Task: estimate the HSE06 hybrid DFT result for Sc3Au2Rh intermetallic [P4/mmm, no. 123].
Answer: calculated band gap Eg 0.0 eV

Q: What does r2SCAN meta-GGA give for Ca4N2HI [R-3m, no. 166] (remark: without LO-TO splitting)?
A: The highest-frequency Γ mode without LO–TO splitting is 800 cm^-1.

Task: estimate the r2SCAN+SOC result for RbIrS2 (rubidium iridium sulfide) [P-3m1, no. 164].
Answer: formation energy per atom -0.8 eV atom⁻¹

Task: estimate the rigid-ion Morse (force field) result for wurtzite ZnO [P63mc] (+1% uniaxial strain along [1-100], other dimensions held).
Answer: ΔE vs. the undeformed cell 0.766 meV per atom and σ_uniaxial (tensile > 0) 2.109 GPa

Task: estimate the HSE06+D3(BJ) result for Ca2GeI6 [R-3m, no. 166].
Answer: electron band mass 0.35 m_e

Task: estimate the HSE12s result for YScAg2S4 [Cmm2].
Answer: electron band mass 0.65 m_e

Q: What does GGA-PBEsol give for Zr2V2C3Si [Imm2, no. 44]?
A: The lowest zone-center optical phonon frequency (negative if imaginary) is -84.76 cm^-1.

Task: estimate the r2SCAN meta-GGA result for Sr2Sc intermetallic [R-3m, no. 166].
Answer: crystal density 2.884 g cm⁻³, avg. NN distance rNN 3.688 Å, unit-cell parameter a 3.933 Å, length of lattice vector c 28.39 Å and mean distance d_avg of the 12 nearest atoms from the Sc site 3.811 Å

Q: What does OFR2 give for InAl4P5 [R3m] (at 4.5 GPa)?
A: The average volume per atom is 20 Å3/atom.

Q: What does PET-OMAD-S (machine-learned potential) give for Pd3Mg2In [P-3m1]?
A: The G_Hill is 21.45 GPa, the E_Hill is 60.38 GPa, the frequency of the highest optical mode at Γ in the computed cell is 265.2 cm^-1, the ΔH_mix relative to PdIn (Pm-3m) and PdMg (Pm-3m) is -40.96 meV per atom, the VRH Poisson's ratio is 0.408 and the polycrystalline longitudinal sound velocity is 4.069 km s⁻¹.

Task: estimate the PET-OMat-S+D3(BJ) (machine-learned potential) result for CsKSe (cesium potassium selenide) [F-43m, no. 216] (remark: without LO-TO splitting).
Answer: highest-frequency Γ mode without LO–TO splitting 101 cm^-1

Task: estimate the GGA-PBEsol result for In3Al2P3As2 [Imm2, no. 44] (remark: without LO-TO splitting).
Answer: highest-frequency Γ mode without LO–TO splitting 407 cm^-1

Q: What does DFT-LDA give for K2SnSe3 (potassium tin selenide) [P-1, no. 2] (-0.5% (001) biaxial strain)?
A: The calculated direct band gap is 1.542 eV.

Q: What does GGA-PBEsol give for Ca2CdH6 (calcium cadmium hydride) [Fm-3m, no. 225]?
A: The lowest zone-center optical phonon frequency (negative if imaginary) is -482.3 cm^-1.

Q: What does PBE0 give for MgAu2F8 (magnesium gold fluoride) [C2/m, no. 12] (-4.5% (001) biaxial strain)?
A: The calculated band gap Eg is 4.7 eV.

Task: estimate the GGA-PBEsol result for Mn2Ge [P63/mmc] (+4.5% shear strain between [0001] and [11-20]).
Answer: calculated band gap Eg 0.0 eV

Q: What does PET-MAD-S 1.6 (machine-learned potential) give for Ca2AuN (calcium gold nitride) [R3m, no. 160]?
A: The bulk modulus is 62 GPa.

Task: estimate the GGA-PBEsol result for BaCaBeSb2 (barium calcium beryllium antimonide) [Cmc21, no. 36].
Answer: average volume per atom 29 Å3/atom

Task: estimate the DFT-LDA result for TaVPd10 intermetallic [C2/m, no. 12] (same cell size and shape as HfTaPd10).
Answer: density of states within about 0.4 eV of the Fermi energy 0.807 states/eV per atom, spin polarisation of the electronic states near the Fermi level 23.74 % and largest on-site spin moment 1.223 μB

Q: What does SCAN give for Al5InAs6 (aluminum indium arsenide) [P-31m, no. 162]?
A: The density of states within about 0.4 eV of the Fermi energy is 0.290 states/eV per atom.

Q: What does GGA-PBEsol give for RbNaMgO2 (rubidium sodium magnesium oxide) [C2/c, no. 15] (+3% (001) biaxial strain)?
A: The average volume per atom is 16 Å3/atom.

Q: What does HISS give for TaV2Mn intermetallic [Immm, no. 71]?
A: The calculated band gap Eg is 0.0 eV.

Q: What does PET-MAD-S 1.6 (machine-learned potential) give for BaSrCuO2Se [I4/mmm, no. 139] (+0.5% (001) biaxial strain)?
A: The ΔE vs. the undeformed cell is 0.611 meV per atom and the average in-plane normal stress (+ tensile, − compressive) is 1.026 GPa.

Q: What does GGA-PBEsol give for TiAg2 intermetallic [P4/nmm, no. 129]?
A: The bulk modulus is 122 GPa.